Sr(IO3)2·H2O (space group C2/c, monoclinic) by r²SCAN => minimum H–O interatomic distance 0.97 Å, minimum I–O interatomic distance 1.79 Å, minimum Sr–O interatomic distance 2.52 Å
C11H9F2N3O2 (space group P21) by r2SCAN+rVV10 => E(VB) − E(VB−1) 0.00 eV
Sc2Ni6Si (space group C2/m, monoclinic) by r²SCAN => average atomic basin volume of scandium from Bader analysis 10.3 Å³, average atomic basin volume of nickel from Bader analysis 13.7 Å³, average atomic basin volume of silicon from Bader analysis 12.6 Å³
TaWGe (space group P-62m) by r²SCAN => electron occupation of the 4p subshell per germanium atom 2.9, E_F-referenced center of mass of the occupied Ge 4p partial DOS -4.40 eV
Gd4ReBr4 (space group P4/ncc, tetragonal) by r2SCAN+rVV10 => magnetic moment 3.22 μB per atom
YNiPdIn (space group F-43m, cubic) by r²SCAN => electron occupation of the 4d subshell per yttrium atom 2.2, E_F-referenced center of mass of the occupied Y 4d partial DOS -2.58 eV, electron occupation of the 3d subshell per nickel atom 8.9, E_F-referenced center of mass of the occupied Ni 3d partial DOS -1.48 eV, electron occupation of the 4d subshell per palladium atom 9.3, E_F-referenced center of mass of the occupied Pd 4d partial DOS -3.34 eV
Na3Tl3NiBr8 (space group R-3m) by r2SCAN+U+rVV10 => average atomic basin volume of sodium from Bader analysis 9.6 Å³, average atomic basin volume of thallium from Bader analysis 32.3 Å³, average atomic basin volume of nickel from Bader analysis 11.7 Å³, average atomic basin volume of bromine from Bader analysis 38.0 Å³
ZrNb4Ru5 (space group P4/mmm, tetragonal) by r²SCAN => saturation magnetisation μ_0M_s 0.13 T, degree of spin polarisation at the Fermi energy 41 %
Ti3Cu4In (space group P4/mmm) by r²SCAN => minimum Cu–In interatomic distance 2.68 Å, minimum Ti–Cu interatomic distance 2.68 Å
tin(II) phosphite (space group Cc, monoclinic) by r2SCAN+rVV10 => stiffness matrix element C46 -0.7 GPa
SrCu2Al (space group P6_3/mmc, hexagonal) by r²SCAN => average atomic basin volume of strontium from Bader analysis 21.7 Å³, average atomic basin volume of copper from Bader analysis 23.6 Å³, average atomic basin volume of aluminum from Bader analysis 15.7 Å³
C10H9ClO2 (space group P-1, triclinic) by r2SCAN+rVV10 => K_0 15 GPa